Computed values

mBEEF run on (100)-oriented CsSbF4 surface [C2], 3.8 Å film (remark: doubtful: it includes the strain energy of another functional's geometry) finished: surface energy γ = 0.14 J m⁻²
LDA run on InAlSe2 [I4/mcm], (100) surface, 12.2 Å film (remark: doubtful: it includes the strain energy of another functional's geometry) finished: surface energy γ = 0.24 J m⁻²
PBEsol run on (100)-oriented Tl3SeF surface [P21/m], 15.2 Å film finished: surface energy γ = 0.20 J m⁻²
SOGGA run on Sc5Sb4S [I4/mmm], (110) surface, 5.7 Å film (remark: doubtful: it includes the strain energy of another functional's geometry) finished: surface energy γ = 0.64 J m⁻²